DFT results

Zr4InSnC2 (space group P-6m2) / r²SCAN / bulk modulus K: 132 GPa
NiP4O11 (space group P-1) / r2SCAN+U / bulk modulus K: 40 GPa